First-principles data

With AM05, we obtain for the (11-20) surface plane of rhombohedral CoNiCu3 [R3m, #160] (3.7 Å thick film) an electronic DOS in a window of about ±0.2 eV centered on the Fermi energy of 1.039 states/eV per atom, an electron spin polarization in an energy window around E_F of -61.07 % and a largest local spin magnetic moment μ_spin of 1.956 Bohr magnetons.